Simulation summary

La3B2N4 [Immm], structure optimized with r2SCAN, axes chosen so that c > b > a
functional: r2SCAN + Boltzmann transport with a constant relaxation time
remark: this method missed its lab check on Hall coefficients for a constant mean free path; a component's sign depends on the scattering that is assumed; so anisotropic that a polycrystal's value can lie far from the mean
weak-field ordinary Hall coefficient at 295 K with the magnetic field along the a axis: -16.7 ×10⁻¹⁰ m³/C
low-field ordinary Hall constant at 295 K for a field applied along the b direction (positive if hole-like): 7.50 ×10⁻¹⁰ m³/C
R_H (ordinary, B → 0, B ∥ c, T = 295 K, negative if electron-like): -2.23 ×10⁻¹⁰ m³/C
ordinary R_H at 295 K (low-field limit, directional average, negative if electron-like): -3.80 ×10⁻¹⁰ m³/C